Calculated properties

At the HSE12s level, a neutral Hf-on-Au antisite in Hf2ZrRhAu2Al3 (Amm2) (36-atom cell) shows a mean density of states in a window of roughly ±0.4 eV centred on EF of 0.444 states/eV per atom.
According to BEEF-vdW, Pt substituting for Sn in A15 Nb3Sn (Pm-3n) (1 in 8) (remark: doubtful: it includes the strain energy of another functional's geometry) has a substitution energy of -0.8 eV.
According to optB86b-vdW, MnCu3N (Pm-3m) has a magnetic moment per atom of 0.8 Bohr magnetons per atom.
At the DFT (LDA) level, CrPd3 (Pm-3m, No. 221) shows a magnetic moment per atom of 0.6 Bohr magnetons per atom.
According to OFR2, Cs2K2Ta3BiO12 (Fmmm, No. 69) has a calculated electronic band gap of 0.2 eV.
According to DFT-r2SCAN, Ba2Au2Sn (Immm) has an a of 4.842 Å, a b lattice parameter of 6.563 Å, a unit-cell edge length c of 9.601 Å, a mass per unit volume of 8.570 g cm⁻³, a nearest-neighbor distance averaged over all atoms of 3.115 Å and a minimum interatomic distance of 2.885 Å.
At the HSE12s level, a two-dimensional crystal of Sb2S3 (P-1, No. 2) (2 layers) shows an E_vac − E_CBM of 3.2 eV.
According to DFT-HSE06, Ta2TiO6 (P42/mnm) (remark: doubtful: it includes the strain energy of another functional's geometry) has a formation energy per atom of -2.9 eV per atom.
According to DFT-PBEsol, ScAlGe(100) surface (C2/m, No. 12) (12.3 Å film) has a surface energy per unit area of 1.2 J m-2.
According to DFT-PBEsol, a neutral Cu-site vacancy in CuRhF6 (P-31c, No. 163) (48-atom cell) has a calculated highest occupied to lowest unoccupied eigenvalue gap of 0.000 eV.
According to DFT-PBEsol, Ag2MnSbSe4 (Pmn21, No. 31) has a bulk modulus K of 42 GPa.
According to DFT-r2SCAN, a neutral In vacancy (8-fold site) in Y3In4 (R-3) (28-atom cell, Y-rich) has an energy of formation of 0.3 eV.
At the HISS level, an Au-for-Hf substitution in HfWSi (Pnma, No. 62) (1 in 8) shows a mean density of states in a window of roughly ±0.4 eV centred on EF of 0.240 states/eV per atom.
At the DFT-r2SCAN level, a Bi-for-Te substitution (next to 1 Au and 2 Sb) in BaAuSbTe3 (P21/m, No. 11) (1 in 12) shows a calculated highest occupied to lowest unoccupied eigenvalue gap of 0.000 eV.
According to PET-OMAD-S (machine-learned potential), BaIr2Sn2 (I4/mmm, No. 139) has a volume of 23 Å³ per atom.
At the DFT-PBEsol level, a two-dimensional crystal of ReSeTe shows an ionization energy of 4.9 eV.
At the DFT-PBEsol level, a neutral Pt-site vacancy (4-fold site) in La2Pt3NiSi4 (P-4m2, No. 115) (30-atom cell) shows a mean density of states in a window of roughly ±0.4 eV centred on EF of 0.534 states/eV per atom.
According to DFT-PBEsol, a neutral N-site vacancy (next to 4 Ti and 2 Zr) in ordered Hf0.25Zr0.75TiN (Pm, No. 6) (24-atom cell) has a mean density of states in a window of roughly ±0.4 eV centred on EF of 0.638 states/eV per atom.
According to DFT-HSE06, MgRhSb(110) surface (F-43m, No. 216) (6.6 Å film) has a calculated electronic band gap of 0.0 eV.
At the DFT-PBEsol level, VO(001) surface (P4/nmm, No. 129) (4.5 Å film) shows a magnetic moment per atom of 1.1 Bohr magnetons per atom.
According to r²SCAN+rVV10, BeCu (Pm-3m, No. 221) has a mean density of states in a window of roughly ±0.4 eV centred on EF of 0.247 states/eV per atom.
At the PET-MAD-S 1.6 (machine-learned potential) level, YPdBC(100) surface (P4/nmm, No. 129) (7.4 Å film) shows a surface energy per unit area of 1.8 J m-2.
According to DFT-r2SCAN, YPt2Cu(100) surface (I4/mmm, No. 139) (10.2 Å film) (remark: doubtful) has a mean density of states in a window of roughly ±0.2 eV centred on EF of 0.454 states/eV per atom.
At the MACE-MPA-0 (machine-learned potential) level, Ti3Cu2AgAl9 (R3, No. 146) shows a maximum phonon frequency at Γ (simulation cell) of 356.4 cm-1 and a TiCuAl3–TiAgAl3 mixing energy (P3m1 endmembers as reference) of 4.397 meV atom⁻¹.
At the DFT-HSE06 level, a Zr-for-Ta substitution in ordered Ta0.5Nb0.5W (F-43m, No. 216) (25% Zr) shows a mean density of states in a window of roughly ±0.4 eV centred on EF of 0.700 states/eV per atom.
According to PBEsol+D3(BJ), a Sb-for-S substitution (site 1 of 3) in γ-Li3PS4 (1 in 16) has a net μ_spin per cell of 1 μB and a largest on-site spin moment of 0.287 μB.
At the DFT-PBEsol level, TiTa2C2(110) surface (C2/c, No. 15) (8.8 Å film) shows a surface energy per unit area of 3.7 J m-2.
At the DFT-PBEsol level, SrYAu2Zn2(11-20) surface (P-3m1, No. 164) (6.8 Å film) (remark: doubtful) shows a mean density of states in a window of roughly ±0.2 eV centred on EF of 0.878 states/eV per atom.
According to r²SCAN+SOC, Ca6TiO8 (Fm-3m, No. 225) has a calculated largest Eg near the Fermi energy of 4.015 eV and a calculated highest occupied to lowest unoccupied eigenvalue gap of 4.015 eV.
At the HISS level, Ti2Nb2CN3(110) surface (P4/mmm, No. 123) (8.6 Å film) (remark: doubtful: it includes the strain energy of another functional's geometry) shows a surface energy per unit area of 1.5 J m-2.
According to r²SCAN+SOC, ordered Hf0.25Zr0.5Ti0.25N(11-20) surface (P3m1, No. 156) (4.6 Å film) has a mean density of states in a window of roughly ±0.2 eV centred on EF of 0.607 states/eV per atom.
At the DFT-r2SCAN level, TiMo3Ga2C2(11-20) surface (P3m1, No. 156) (7.6 Å film) shows a workfunction of 3.9 eV.